Within r2SCAN, K4Ga4Ge12Si7 [P-43n] is found to have a heat of formation of -0.2 eV atom⁻¹.

delta-molybdenum mononitride [#186] was studied in r2SCAN, where its heat of formation equals -0.5 eV atom⁻¹. When MoN (phase not stated) is measured, the formation enthalpy is -17 kcal/mol.

SiS2 [I41/a] was studied in HSE06, where its heat of formation equals -0.8 eV atom⁻¹. As measured, SiS2 (Ibam) has a formation enthalpy of -250.6 kJ/mol (298 K).

CsCl-type MgPd was studied in r2SCAN, where its heat of formation equals -0.7 eV atom⁻¹.

Zn2CoMn9N12 [#156] was studied in r2SCAN, where its heat of formation equals -0.3 eV atom⁻¹.

Within r2SCAN, AgZnAuSiTe4 [#82] is found to have a heat of formation of -0.2 eV atom⁻¹.

Within r2SCAN, Ir2GaAl [Fm-3m] is found to have a heat of formation of -0.7 eV atom⁻¹.

Cr4Al [#166] was studied in r2SCAN, where its heat of formation equals -0.1 eV atom⁻¹.

Within HSE06, Ge2B2O7 [C2/m] is found to have a heat of formation of -1.9 eV atom⁻¹.

Within HSE06, Ti2TeO6 [#60] is found to have a heat of formation of -2.4 eV atom⁻¹.

Magnéli phase tetravanadium heptoxide was studied in r2SCAN+U, where its heat of formation equals -2.5 eV atom⁻¹. As measured, it has a formation enthalpy of -635 kcal/mol (298 K).

Na3Sc4NbO6N2 [#166] was studied in r2SCAN+rVV10, where its heat of formation equals -2.8 eV atom⁻¹.